Calculations on intermetallic Au2CuZn (space group P4/mmm) with MACE-MPA-0 (machine-learned potential) (remark: doubtful: it relaxed to a cell whose proportions differ from the given one's by over 8%) yield a formation enthalpy of -0.14 eV/atom.

With PBEsol, we obtain for intermetallic LaScPt2Zn (space group I-4m2) a formation enthalpy of -0.95 eV/atom.

Calculations on NaAu2Cl3 (space group I4/mmm) with PET-OMat-S (machine-learned potential) (remark: doubtful: it relaxed to a cell whose proportions differ from the given one's by over 8%) yield a bulk modulus B of 13 GPa.

Calculations on Pb2Cd2SSe3 (space group Pm) with HSE06 yield a calculated Eg^dir of 1.032 eV.

Calculations on TiSiC2 (space group P6_3mc) (P = 20 GPa) with r²SCAN yield a calculated Eg^dir of 1.114 eV.

Calculations on intermetallic Au2Zn (space group I4/mmm) with RPA@r²SCAN (remark: doubtful: it includes the strain energy of another functional's geometry) yield a formation enthalpy of -0.19 eV/atom.

Calculations on yttrium rhodium sulfide (YRhS) (space group F-43m) with SevenNet-0 (machine-learned potential) yield a formation enthalpy of -0.83 eV/atom.

Calculations on lithium yttrium iodide (LiYI4) (space group P2/m) with HSE06+D3 yield a calculated bandgap of 3.20 eV.

With PBEsol, we obtain for GeN (space group Pnnm) a calculated bandgap of 0.93 eV.

Calculations on ZnGa2Se2Te2 (space group P1) with PBEsol yield an average volume per atom of 26.6 Å3/atom.

Calculations on intermetallic Sc5Co4Fe (space group P4/mmm) with r²SCAN yield a lowest zone-center optical phonon frequency (negative if imaginary) of 67.82 cm-1.

Calculations on Cs2PtCl2Br2 (space group Pmm2) (-1% biaxial strain in the (001) plane) with r²SCAN yield an energy relative to the unstrained structure of 0.593 meV per atom and a direction-averaged in-plane stress σip (positive for tension) of -0.242 GPa.